compound & symmetry & theory & remark & result & expt. \\
\hline
Li$_{2}$GeTe$_{3}$ & Imm2 & hybrid DFT (HSE06) & - & theoretical lowest direct bandgap 0.72 eV; density 4.31 g/cm^3; signed distance to the hull of all other phases (positive above) 27 meV atom⁻¹ & - \\
NaBCl$_{4}$ & I-42m & hybrid DFT (HSE06) & - & theoretical lowest direct bandgap 7.18 eV & - \\
RaGaSiH & P6$_{3}$mc & hybrid DFT (HSE06) & - & theoretical lowest direct bandgap 0.79 eV & - \\
Gd2S3-type scandium oxide & - & DFT (r2SCAN) & - & theoretical lowest direct bandgap 2.89 eV & Sc2O3 (cubic, Ia-3): band gap 6.0 eV \\
Hg$_{2}$Ta$_{2}$O$_{7}$ pyrochlore & - & hybrid DFT (HSE06) & - & theoretical lowest direct bandgap 2.68 eV; theoretical band gap with SOC 1.99 eV & band gap 1.8 eV \\
NaHoTi2O6 & P21/m & hybrid DFT (HSE06) & 4f levels left out & theoretical lowest direct bandgap 3.90 eV & - \\
Ba$_{3}$B$_{2}$S$_{6}$ & R-3c & hybrid DFT (HSE06) & - & theoretical lowest direct bandgap 3.98 eV & - \\
Cs$_{2}$ScInI$_{6}$ & P-3m1 & hybrid DFT (HSE06) & - & theoretical lowest direct bandgap 2.54 eV & - \\
antimony telluroiodide (SbTeI) & C2/m & hybrid DFT (HSE06) & - & theoretical lowest direct bandgap 1.62 eV & - \\
LiCd2BrCl4 & P3m1 & r2SCAN+D4 & - & theoretical lowest direct bandgap 3.45 eV & - \\
Li$_{4}$UO$_{5}$ & I4/m & hybrid DFT (HSE06) & - & theoretical lowest direct bandgap 4.11 eV & - \\
NaGaOSe & Pmc2$_{1}$ & hybrid DFT (HSE06) & - & theoretical lowest direct bandgap 3.48 eV & - \\